Calculated properties

Crystal, Symmetry, Method, Bulk modulus B [GPa]
NbTa, Pm-3m, PET-OMat-S (machine-learned potential), 177
Pb2CGe, R3m, GGA-PBE, 47